{"compound": "Cs2MnF5", "space_group": "P4/mmm", "system": "ε_biax = +0.5% in the (001) plane", "method": "HSE", "remark": "not the ground state", "largest on-site spin moment [μ_B]": 3.769}